Computed values

Crystal & Space group & Case & Functional & Remark & Result \\
\hline
Al$_2$Ga$_2$Mn$_3$ & - & slab model of the (100) surface, roughly 8 angstroms thick, using the ordered phase's crystallographic axes, outermost aluminum atoms replaced by indium & DFT (LDA) & - & density of states within about 0.2 eV of the Fermi level 0.731 states/eV per atom; spin polarisation near the Fermi level -28.45 %; largest spin moment on one atom 3.263 μB \\
Mg2Sc2Zr & - & (001) film, about 11 Å thick (on the ordered crystal's own axes), with Ag for the outermost Mg & vdW-DF-cx & - & density of states within about 0.2 eV of the Fermi level 0.867 states/eV per atom \\
Zn$_2$YBaGe$_2$ & - & slab model of the (11-20) surface, around 8 Å in thickness, indices relative to the ordered structure's axes & DFT (PBEsol) & - & density of states within about 0.2 eV of the Fermi level 0.693 states/eV per atom \\
AlAgPdHf(110) slab & #216 & t$_{film}$ = 11.4 Å & DFT (r2SCAN) & - & density of states within about 0.2 eV of the Fermi level 0.505 states/eV per atom \\
ordered Mg$_2$IrGe$_{0.5}$Si$_{0.5}$(11-20) slab & #187 & t$_{film}$ = 10.5 Å & DFT (PBEsol) & - & density of states within about 0.2 eV of the Fermi level 0.448 states/eV per atom \\
Nb$_2$HfTe$_6$ & #12 & freestanding sheet, thickness 1 layer & DFT (LDA) & - & density of states within about 0.2 eV of the Fermi level 0.730 states/eV per atom \\
IrO$_2$ & - & slab model of the (100) surface, film thickness ~9 Å & optB86b-vdW & - & density of states within about 0.2 eV of the Fermi level 0.727 states/eV per atom \\
Ge$_2$Te$_2$S & #36 & - & DFT (r2SCAN) & - & density of states within about 0.2 eV of the Fermi level 0.391 states/eV per atom \\
ordered PtGe$_{0.5}$Sn$_{0.5}$(100) slab & #59 & t$_{film}$ = 11.9 Å & r²SCAN+rVV10 & doubtful & density of states within about 0.2 eV of the Fermi level 0.332 states/eV per atom \\
W$_3$Ta$_5$(110) slab & #123 & t$_{film}$ = 11.4 Å & hybrid DFT (HSE06) & - & density of states within about 0.2 eV of the Fermi level 0.650 states/eV per atom \\
SnFe$_5$(100) slab & #12 & t$_{film}$ = 14.3 Å & DFT (r2SCAN) & - & density of states within about 0.2 eV of the Fermi level 0.528 states/eV per atom; spin polarisation near the Fermi level -35.13 %; largest spin moment on one atom 2.954 μB \\
W5Mo & P4/mmm & (110) surface, 8.9 Å film & r²SCAN+SOC & doubtful & density of states within about 0.2 eV of the Fermi level 0.760 states/eV per atom \\
Pd$_2$SrSi$_2$ & #139 & - & DFT (PBEsol) & - & density of states within about 0.2 eV of the Fermi level 0.571 states/eV per atom \\
SnPd$_3$Ag$_2$(010) slab & #12 & t$_{film}$ = 8.3 Å & DFT (PBEsol) & - & density of states within about 0.2 eV of the Fermi level 0.416 states/eV per atom \\
Zn$_3$NbTi$_2$(110) slab & #123 & t$_{film}$ = 6.0 Å & DFT (r2SCAN) & - & density of states within about 0.2 eV of the Fermi level 1.216 states/eV per atom \\
Al$_3$NiY$_3$Ge$_2$(10-10) slab & #189 & t$_{film}$ = 11.9 Å & GAM & - & density of states within about 0.2 eV of the Fermi level 0.406 states/eV per atom \\
HfCuSi2 & P4/nmm & (100) surface, 7.3 Å film & hybrid DFT (HSE06) & - & density of states within about 0.2 eV of the Fermi level 0.404 states/eV per atom \\
PtScMg(10-10) slab & #189 & t$_{film}$ = 18.4 Å & DFT (PBEsol) & - & density of states within about 0.2 eV of the Fermi level 0.759 states/eV per atom \\
Mo$_3$Ta$_2$S$_5$Se$_5$ & #8 & freestanding sheet, 2 layers thick & SG4 & - & density of states within about 0.2 eV of the Fermi level 0.433 states/eV per atom \\
BaAgGa3 & I4mm & - & DFT (r2SCAN) & - & density of states within about 0.2 eV of the Fermi level 0.399 states/eV per atom \\
Al$_3$PtY$_3$Ge$_2$(10-10) slab & #189 & t$_{film}$ = 6.0 Å & DFT (PBEsol) & - & density of states within about 0.2 eV of the Fermi level 0.341 states/eV per atom \\
LaCa$_4$Se$_5$(110) slab & #139 & t$_{film}$ = 8.9 Å & vdW-DF & - & density of states within about 0.2 eV of the Fermi level 0.199 states/eV per atom \\
ScZrSnC & P63mc & (11-20) surface, 8.3 Å film & r²SCAN+SOC & - & density of states within about 0.2 eV of the Fermi level 0.532 states/eV per atom \\
BaMg2AgGa & I4mm & - & vdW-DF2 & - & density of states within about 0.2 eV of the Fermi level 0.844 states/eV per atom \\
HfPt2Cu & I4/mmm & (100) surface, 4.0 Å film & r²SCAN+SOC & doubtful & density of states within about 0.2 eV of the Fermi level 0.675 states/eV per atom \\
InAu2SnBi & C2/m & (001) surface, 8.1 Å film & hybrid DFT (HSE06) & - & density of states within about 0.2 eV of the Fermi level 0.287 states/eV per atom \\
CuAgMg$_4$ & #97 & - & DFT (LDA) & - & density of states within about 0.2 eV of the Fermi level 0.338 states/eV per atom \\
Y2HfP3 & I4/mmm & (001) surface, 16.3 Å film & HSE03 & - & density of states within about 0.2 eV of the Fermi level 0.262 states/eV per atom \\
Sc$_3$SiN & #127 & - & DFT (LDA) & - & density of states within about 0.2 eV of the Fermi level 0.869 states/eV per atom \\
PdGa & P213 & (001) surface, 7.3 Å film & DFT (PBEsol) & - & density of states within about 0.2 eV of the Fermi level 0.352 states/eV per atom \\
ZrSeTe & #11 & - & OFR2 & - & density of states within about 0.2 eV of the Fermi level 0.115 states/eV per atom \\
Al$_3$Pd$_4$Zr(10-10) slab & #166 & t$_{film}$ = 6.3 Å & DFT (PBEsol) & - & density of states within about 0.2 eV of the Fermi level 0.567 states/eV per atom \\